Computed values

With RPBE on r2SCAN geometries, we obtain for Pt diffusion via vacancies in CoSi2 [No. 225] (starting from Pt on Si's site and a vacancy of Si, whose lowest pair has Pt moved to Co's site) (remark: not checked against measurements; a structure wasn't relaxed in its final electronic state; the host rearranges differently round the pair and the lone vacancy) a solute-vacancy binding energy (positive if they attract) of 0.87 eV.
With PBEsol on r2SCAN geometries, we obtain for La diffusion via vacancies in RuAl [No. 221] (on Al's site, paired with a vacancy of Al) (remark: not checked against measurements; a structure wasn't relaxed in its final electronic state; the vacancy wasn't relaxed in its final electronic state; in the lowest pair an atom of Ru has filled the Al vacancy and left its own site empty) a solute-vacancy binding energy (positive if they attract) of 0.91 eV.
Calculations on Ir migration by the vacancy mechanism in HfC [Fm-3m] (on Hf's site, paired with a vacancy of Hf) with r2SCAN meta-GGA (remark: not checked against measurements) yield a solute-vacancy binding energy (positive if they attract) of 1.32 eV.
With PBEsol on r2SCAN geometries, we obtain for Ti migration by the vacancy mechanism in Mo3Al [Pm-3n] (on Mo's site, paired with a vacancy of Mo) (remark: not checked against measurements) a solute-vacancy binding energy (positive if they attract) of 0.10 eV.
With RPBE on r2SCAN geometries, we obtain for the Ta–vacancy pair moving on the Ti sublattice in Ti2CN [No. 141] (an ordered alloy) (remark: not checked against measurements) a solute-vacancy binding energy (positive if they attract) of 0.24 eV.
With r2SCAN meta-GGA, we obtain for Co diffusion via vacancies in ZrC [No. 225] (on Zr's site, paired with a vacancy of Zr) (remark: not checked against measurements) a solute-vacancy binding energy (positive if they attract) of 2.48 eV.
With optB86b-vdW on r2SCAN geometries, we obtain for Pt diffusion via vacancies in Ti3SiC2 [No. 194] (on Si's site, paired with a vacancy of Si) (remark: not checked against measurements) a solute-vacancy binding energy (positive if they attract) of -0.01 eV.
Calculations on Ga migration by the vacancy mechanism in MoSi2 [I4/mmm] (on Si's site, paired with a vacancy of Si) with optB86b-vdW on r2SCAN geometries (remark: not checked against measurements; may not be converged with the cell's size) yield a solute-vacancy binding energy (positive if they attract) of -0.12 eV.